{"formula": "indium aluminum nitride (InAlN2)", "sg": "I-42d, #122", "xc": "r2SCAN meta-GGA", "ε_∞ (r2SCAN)": 5.60}
{"formula": "LaNF", "sg": "C2/m, #12", "xc": "r2SCAN meta-GGA", "ε_∞ (r2SCAN)": 4.61}
{"formula": "Tl2Ba2Mg11Sb2F34", "sg": "P-1, #2", "xc": "r2SCAN meta-GGA", "ε_∞ (r2SCAN)": 2.38}
{"formula": "aluminum monosulfide", "sg": "Imm2, #44", "xc": "r2SCAN meta-GGA", "ε_∞ (r2SCAN)": 5.21}
{"formula": "calcium magnesium oxide (CaMg3O4)", "sg": "Pm-3m, #221", "xc": "r2SCAN meta-GGA", "ε_∞ (r2SCAN)": 3.25}
{"formula": "yttrium iron rhodium arsenide (YFe3RhAs12)", "sg": "P2/c, #13", "xc": "r2SCAN meta-GGA", "ε_∞ (r2SCAN)": 25.26}
{"formula": "CuBe2BSe4", "sg": "I-42m, #121", "xc": "r2SCAN meta-GGA", "ε_∞ (r2SCAN)": 6.96}
{"formula": "gallium monoxide", "sg": "Pnnm, #58", "xc": "r2SCAN meta-GGA", "ε_∞ (r2SCAN)": 4.23}
{"formula": "indium gallium phosphide (InGaP2)", "sg": "Pmc2_1, #26", "xc": "r2SCAN meta-GGA", "ε_∞ (r2SCAN)": 9.30}
{"formula": "potassium niobium sulfide (KNbS2)", "sg": "R3m, #160", "xc": "r2SCAN meta-GGA", "ε_∞ (r2SCAN)": 10.46}
{"formula": "Cs5TlSc2(BO3)4", "sg": "P-1", "xc": "r2SCAN meta-GGA", "ε_∞ (r2SCAN)": 2.87}
{"formula": "In3GaSeS3", "sg": "Pm", "xc": "r2SCAN meta-GGA", "ε_∞ (r2SCAN)": 8.67}